DFT results

At the PBE level, a (111) slab of vacancy-ordered double perovskite cesium hexaiodotellurate (13.4 Å film) shows an electron affinity χ of 4.2 eV.

At the PBE+D3(BJ) level, the (11-20) surface of InGa2P3 (space group P3m1) (7.9 Å film) (remark: doubtful: it includes the strain energy of another functional's geometry) shows a surface energy of 0.9 J m⁻².

According to PBE+D3(BJ), the neutral S_{Ag} defect in Na₃AgS₂ (space group Ibam) (24-atom cell, from the pure elements) (remark: doubtful: it includes the strain energy of another functional's geometry) has an energy of formation of 0.9 eV.

According to PBE, a thin (101̄0)-oriented layer of aluminium nitride (AlN) (about 14 Å thick, with Sc for the outermost Al) has an ionization energy of 3.6 eV.